1. ScAsO4 in P2/c: TPSS (remark: doubtful: it includes the strain energy of another functional's geometry) ΔEf -2.20 eV per atom